DFT results

## 160 nm-grained copper with Σ5(310) coincidence site lattice boundaries and an addition of 0.15% zirconium
DFT-PBE results
seg. energy: -1.80 eV

## 25 nm-grained silver with Σ5(310) coincidence site lattice boundaries and an addition of 0.15% indium
DFT-PBE results
seg. energy: -0.320 eV

## Al with 0.155% Y, 120 nm grains and Σ5(310) boundaries
DFT-PBE results
seg. energy: -1.41 eV

## Al with 0.24% Mg, 60 nm grains and Σ5(310) boundaries
DFT-PBE results
seg. energy: -0.493 eV

## 25 nm-grained silver with Σ5(310) coincidence site lattice boundaries and an addition of 0.8% scandium
DFT-PBE results
seg. energy: -0.603 eV